Simulation summary

Formula; Space group; System; expt.; Theory; Result
Ag3Au; Cmmm, orthorhombic; +3% uniaxial strain along [001]; -; GGA-PBE; "cell parameter a 5.901 Å; unit-cell edge length b 8.121 Å; cell length c 2.995 Å; volumetric mass density 12.04 g/cc; average nearest-neighbor distance 2.922 Å; shortest center-to-vertex distance in the Ag coordination polyhedron 2.922 Å"
Pb4SiSn; P3m1, trigonal; at 4.5 GPa; -; GGA-PBE; "cell parameter a 4.517 Å; cell length c 23.17 Å; volumetric mass density 7.915 g/cc; average nearest-neighbor distance 2.762 Å; shortest center-to-vertex distance in the Sn coordination polyhedron 2.692 Å; longest Sn bond length in the first coordination shell 2.897 Å"
HgZn7Te8; Pm; -1.5% biaxial strain in the (010) plane; -; r²SCAN; "cell parameter a 7.441 Å; unit-cell edge length b 4.413 Å; cell length c 14.26 Å; volumetric mass density 6.047 g/cc; average nearest-neighbor distance 2.632 Å; shortest center-to-vertex distance in the Zn coordination polyhedron 2.597 Å"
AuIn2; Fm-3m, cubic; -; a = 6.502 Å (fluorite), density 10.3 g/cm³; GGA-PBEsol; "cell parameter a 6.522 Å; volumetric mass density 10.21 g/cc; average nearest-neighbor distance 2.824 Å; shortest center-to-vertex distance in the Au coordination polyhedron 2.824 Å; longest Au bond length in the first coordination shell 2.824 Å"
Cu2SnS3; Cm; -; Cu2SnS3 (ZnS type, F-43m): density 4.74 g/cm³ (directly measured, not X-ray); r²SCAN; "cell parameter a 6.662 Å; unit-cell edge length b 11.54 Å; cell length c 6.640 Å; volumetric mass density 4.716 g/cc; average nearest-neighbor distance 2.304 Å; lattice angle β of the conventional cell 109.4 deg"
CoFe; Pmm2, orthorhombic; -3% biaxial strain in the (001) plane; unstrained CoFe (phase not stated): density 8031 kg/m³; GGA-PBEsol; "cell parameter a 2.699 Å; unit-cell edge length b 3.835 Å; cell length c 8.079 Å; volumetric mass density 9.117 g/cc; average nearest-neighbor distance 2.345 Å; shortest center-to-vertex distance in the Co coordination polyhedron 2.345 Å"
trigonal LiNbO3; -; -; a = 5.15, c = 13.863 Å (ferroelectric, single crystal, hexagonal axes), density 4.64 g/cm³ (298 K); GGA-PBE; "cell parameter a 5.186 Å; cell length c 14.00 Å; volumetric mass density 4.517 g/cc; average nearest-neighbor distance 1.924 Å"
RbBe2BO3F2; R32; -3% uniaxial strain along [0001]; unstrained RbBe2BO3F2 (R32): a = 4.434, c = 19.758 Å (single crystal, X-ray diffraction); GGA-PBEsol; "cell parameter a 4.458 Å; cell length c 19.27 Å; volumetric mass density 3.008 g/cc; average nearest-neighbor distance 1.603 Å; shortest center-to-vertex distance in the Rb coordination polyhedron 2.808 Å; longest Rb bond length in the first coordination shell 2.808 Å"